Simulation summary

crystal	case	method	remark	shortest bond from adsorbate Ru to surface Mo [Å]
(2,4-dimethylpentadienyl)(ethylcyclopentadienyl)ruthenium adsorbed on bare Mo(110)	molecular adsorption, coverage 0.89 nm⁻²	rev-vdW-DF2	partly dissociated, with a bond stretched by over 18%	2.64